Q: What does r²SCAN give for Sc$_{15}$CO$_6$N$_8$ (Immm, No. 71)?
A: The density is 4.38 g/cm³, the cohesive energy is 6.69 eV/atom and the states at Fermi level is 0.19 per eV per atom.

Q: What does r²SCAN give for a (010)-oriented RuBeSi surface (Fdd2, No. 43)?
A: The work function is 4.55 eV.

Task: estimate the r²SCAN result for ScInMoO$_6$ (Pnc2, No. 30).
Answer: formation energy -2.50 eV/atom

Q: What does HSE give for ZnPdO$_2$ (P4$_2$/mmc, No. 131)?
A: The theoretical least direct gap is 2.51 eV.

Task: estimate the r2SCAN+rVV10 result for K2TlAsTe3 (P213).
Answer: formation energy -0.66 eV/atom

Task: estimate the r2SCAN+rVV10 result for Cs$_2$ZnSnTe$_4$ (C2/c, No. 15) (temperature: 300).
Answer: lattice thermal conductivity along c at 300 K by the Boltzmann equation in r2SCAN 0.19 W/(m K)

Q: What does r²SCAN give for ScZrCu2 (Fm-3m)?
A: The spin polarisation of the current, negative for the minority spin is 0.00 %, the lowest plasma frequency of any direction is 4.36 eV, the highest plasma frequency of any direction is 4.36 eV, the resistivity times mean free path is 9.9 10⁻¹⁶ Ω m², the resistivity times mean free path, along the best axis is 9.9 10⁻¹⁶ Ω m² and the resistivity times mean free path, along the worst axis is 9.9 10⁻¹⁶ Ω m².

Q: What does r²SCAN give for a (010)-oriented orthorhombic AgInS$_2$ surface?
A: The ionization energy is 6.03 eV.